DFT results

According to rev-vdW-DF2, chlorine transfer to the surface (TiCl4* → TiCl3* + Cl*) on Al-terminated Al3Ti(110) with an initial Al adatom density of 17.1 nm⁻² (A = 1.4 nm²) (remark: DFT didn't follow the whole path) has a Ti-Cl distance in the transition state (breaking bond) of 2.47 Å, a magnitude of the transition state's imaginary frequency (rigid slab) of 26 cm-1 and a net Bader charge on the adsorbate in the transition state of -0.74 e.